DFT results

monoclinic HfO2, (Nb_Hf–Y_Hf) defect complex, charge -1, spin 1/2, about C1 symmetry, nucleus: Hf with 7 O at 2.01 to 2.28 Å, 3.4 Å from the atom with the most spin by PBEsol on HSE06 geometries -> Voronoi atomic spin population ρ 0.011 electrons
4H-SiC, P atom occupying a Si lattice site paired with a vanadium atom occupying a Si lattice site, 4H polytype, charge 0, spin 1, on the quasi-cubic site of Si and the quasi-cubic site of Si, about C1 symmetry, nucleus: Si with 4 C at 1.85 to 1.90 Å, 3.09 Å from the atom with the most spin by HSE -> Voronoi atomic spin population ρ 0.009 electrons, N_s↑ − N_s↓ in the atom's PAW sphere 0.003 electrons, PAW-sphere p spin population of the atom 0.005 electrons, d-orbital spin population in the atom's PAW sphere -0.001 electrons